Simulation summary

compound; system; functional; remark; result
an interstitial O2 molecule in amorphous In-Ga-Zn oxide (In:Ga:Zn = 2:1:3); at a site beside a void where it rests at charge 0 as a triplet O2 molecule, with O bonded to no metal, and O bonded to no metal; HISS; "a learned potential made the glass; not checked against measurements, and a related check on crystals missed; one site in one model"; correlation energy U including structural relaxation -0.36 eV
H_i near the a-HfO2/a-InGa3Zn2O8 interface; 3.8 Å into the amorphous HfO2 from interface 2, bonded to 1 O at charge +1, bonded to 3 Hf at charge -1; r²SCAN; "one site in one model; includes a wider rearrangement of the stack; the same calculation in HSE06 missed its lab check"; effective electron correlation energy, U_eff, of the defect in charge state 0 -3.30 eV
N_O in amorphous In-Ga-Zn-O (In:Ga:Zn = 1:2:1); at an O site originally bonded to Ga at 1.84 Å, Ga at 1.93 Å, In at 2.10 Å, Zn at 2.30 Å; HISS; "a learned potential made the glass; not checked against measurements, and a related check on crystals missed; a single hole may be bound too weakly; one site in one model"; correlation energy U including structural relaxation -1.14 eV
O_i in amorphous Ga2O3; at a site where it rests at charge 0 as a peroxide ion, with O bonded to Ga at 1.95 Å, Ga at 2.10 Å, and O bonded to Ga at 1.93 Å, Ga at 2.01 Å; r²SCAN; "a learned potential made the glass; not checked against measurements, and a related check on crystals missed; a single hole may be bound too weakly; one site in one model"; correlation energy U including structural relaxation 0.47 eV
N_O in amorphous In-Ga-Zn-O (In:Ga:Zn = 1:1:2); mean over 3 sites with 1 In + 1 Ga + 2 Zn around the replaced O; HSE06; "a learned potential made the glass; not checked against measurements, and a related check on crystals missed; a single hole may be bound too weakly"; correlation energy U including structural relaxation -0.08 eV
substitutional N at the O site in low-density amorphous InGaZnO4 (ρ = 5.53 g/cm³); at an O site originally bonded to Ga at 1.87 Å, In at 2.11 Å, In at 2.24 Å, In at 2.42 Å; HSE06 (relaxed in HSE06); "a learned potential made the glass; not checked against measurements, and a related check on crystals missed; one site in one model; includes a lasting rearrangement of the glass"; correlation energy U including structural relaxation -0.90 eV
near-interfacial C_i defect in the SiO2-on-4H-SiC(1-100) structure; 1.1 Å into the amorphous SiO2 from interface 1, bonded to 1 C + 1 O at charge +2, bonded to 1 O + 2 Si at charge -2; TASK; "one site in one model; includes a wider rearrangement of the stack; the defect moves or rebonds away from this site; the same calculation in HSE06 missed its lab check"; "effective electron correlation energy, U_eff, of the defect in charge state +1 0.27 eV; effective electron correlation energy, U_eff, of the defect in charge state -1 0.79 eV"
N on O's site in amorphous In-Ga-Zn oxide (In:Ga:Zn = 5:1:6); at an O site originally bonded to Ga at 1.84 Å, In at 2.06 Å, In at 2.16 Å; HSE06 (relaxed in HSE06); "a learned potential made the glass; not checked against measurements, and a related check on crystals missed; one site in one model"; correlation energy U including structural relaxation 0.38 eV
O vacancy near the interface of SiO2 on polar GaN surfaces; 4.1 Å into the amorphous SiO2 from interface 2, the N face, (000-1), of GaN against SiO2, at a site bonded to 2 Si; r²SCAN; "one site in one model; the same calculation in HSE06 missed its lab check"; effective electron correlation energy, U_eff, of the defect in charge state +1 -0.05 eV
O-vacancy defect near the interface between HfO2 and Si(001); 6.6 Å into the amorphous HfO2 from interface 2, the lower (001) face of Si against HfO2, at a site bonded to 3 Hf; HISS; "one site in one model; a lower structure may be missing; the same calculation in HSE06 missed its lab check"; effective electron correlation energy, U_eff, of the defect in charge state +1 -0.23 eV
N_O in amorphous In-Ga-Zn-O (In:Ga:Zn = 4:2:3); at an O site originally bonded to Zn at 1.94 Å, In at 2.12 Å, In at 2.24 Å, In at 2.28 Å; DD-PBE0; "a learned potential made the glass; not checked against measurements, and a related check on crystals missed; a single hole may be bound too weakly; one site in one model"; correlation energy U including structural relaxation -0.33 eV
N_O in amorphous In-Ga-Zn-O (In:Ga:Zn = 2:3:1); at an O site originally bonded to Ga at 1.85 Å, Ga at 2.02 Å, In at 2.09 Å; DD-PBE0; "a learned potential made the glass; not checked against measurements, and a related check on crystals missed; a single hole may be bound too weakly; one site in one model; includes a lasting rearrangement of the glass"; correlation energy U including structural relaxation -0.31 eV
an N vacancy near the interface of Si3N4 on Si(001); 0.2 Å into the amorphous Si3N4 from interface 2, at a site bonded to 3 Si; HISS; "one site in one model; a nearby site is lower; a lower state of another sort isn't counted; the same calculation in HSE06 missed its lab check"; "effective electron correlation energy, U_eff, of the defect in charge state +2 0.08 eV; effective electron correlation energy, U_eff, of the defect in charge state +1 0.63 eV; effective electron correlation energy, U_eff, of the defect in charge state 0 0.14 eV"
peroxide defect formed by hole self-trapping (charge state +2) in amorphous In-Ga-Zn-O (In:Ga:Zn = 2:1:1); on atoms within a few Å of an O site at the top of the valence band, originally bonded to Ga at 1.88 Å, Zn at 1.88 Å, Zn at 1.91 Å; HSE06 (relaxed in HSE06); "a learned potential made the glass; not checked against measurements, and a related check on crystals missed; one site in one model"; correlation energy U including structural relaxation -0.45 eV
O interstitial in amorphous In-Ga-Zn-O (In:Ga:Zn = 2:1:2); at a site where it rests at charge 0 as a peroxide ion, with O bonded to Ga at 2.05 Å, In at 2.24 Å, and O bonded to Ga at 1.91 Å, In at 2.21 Å; HSE06; "a learned potential made the glass; not checked against measurements, and a related check on crystals missed; a single hole may be bound too weakly; one site in one model"; correlation energy U including structural relaxation -0.45 eV
H_i near the a-HfO2/a-SiO2 interface; 4.0 Å into the amorphous HfO2 from interface 2, bonded to 1 O at charge +1, bonded to 3 Hf at charge -1; TASK; "one site in one model; the H stays a proton, with its electrons on the stack's own atoms; not converged with the cell's size; its depth differs with its charge; the same calculation in HSE06 missed its lab check"; effective electron correlation energy, U_eff, of the defect in charge state 0 -2.30 eV
near-interface oxygen vacancy in a-Al2O3/a-InGaZnO4; 5.1 Å into the amorphous Al2O3 from interface 1, at a site bonded to 4 Al; r²SCAN; "one site in one model; a nearby site is lower; a lower state of another sort isn't counted; a lower structure may be missing; the same calculation in HSE06 missed its lab check"; effective electron correlation energy, U_eff, of the defect in charge state +1 -0.14 eV
an interstitial O2 molecule in amorphous Ga-Zn oxide (Ga:Zn = 2:1); at a site beside a void where it rests at charge 0 as a triplet O2 molecule, with O bonded to Zn at 2.34 Å, and O bonded to no metal; HSE06 (relaxed in HSE06); "a learned potential made the glass; not checked against measurements, and a related check on crystals missed; one site in one model; includes a lasting rearrangement of the glass"; correlation energy U including structural relaxation 0.49 eV
interstitial H near the interface of fully strained Si0.5Ge0.5 on Si(001); 1.4 Å into the Si0.5Ge0.5 from interface 1, bonded to 1 Ge + 1 Si at charge +1, bonded to 1 Si at charge -1; TASK; "one site in one model; its depth differs with its charge; the same calculation in HSE06 missed its lab check"; effective electron correlation energy, U_eff, of the defect in charge state 0 -0.42 eV
an N vacancy near the interface of Si3N4 on the polar faces of Al0.25Ga0.75N; 1.2 Å into the amorphous Si3N4 from interface 1, the metal face, (0001), of Al0.25Ga0.75N against Si3N4, at a site bonded to 1 Ga + 2 Si; HISS; "one site in one model; the same calculation in HSE06 missed its lab check"; "effective electron correlation energy, U_eff, of the defect in charge state +2 -0.71 eV; effective electron correlation energy, U_eff, of the defect in charge state +1 2.29 eV; effective electron correlation energy, U_eff, of the defect in charge state 0 0.25 eV"
N-vacancy defect near the interface between Si2N2O and Si(001); 0.4 Å into the Si from interface 2, at a site bonded to 3 Si; r²SCAN; "one site in one model; the carrier is trapped on other atoms nearby; the same calculation in HSE06 missed its lab check"; effective electron correlation energy, U_eff, of the defect in charge state +1 1.56 eV
interstitial H near the Si(111)/SiO2 interface; 0.1 Å into the amorphous SiO2 from interface 2, bonded to 2 Si at charge +1, bonded to 1 Si at charge -1; TASK; "one site in one model; the same calculation in HSE06 missed its lab check"; effective electron correlation energy, U_eff, of the defect in charge state 0 -0.10 eV
substitutional nitrogen impurity (N_O) in an amorphous oxide of In and Ga in the atomic ratio 2:1; at an O site originally bonded to Ga at 1.92 Å, Ga at 1.94 Å, In at 2.06 Å; DD-PBE0; "a learned potential made the glass; not checked against measurements, and a related check on crystals missed; a single hole may be bound too weakly; one site in one model"; correlation energy U including structural relaxation -0.36 eV
N_O in amorphous In-Ga-Zn-O (In:Ga:Zn = 2:2:1); at an O site originally bonded to Ga at 1.85 Å, Ga at 1.86 Å, In at 2.25 Å; HSE06 (relaxed in HSE06); "a learned potential made the glass; not checked against measurements, and a related check on crystals missed; one site in one model"; correlation energy U including structural relaxation 0.56 eV